Computed values

Q: What does r2SCAN, harmonic give for magnesium zirconium nitride (MgZr<sub>3</sub>N) in #221 (element: Zr)?
A: The root-mean-square displacement of Zr along one axis at 298 K by r2SCAN is 0.076 Å.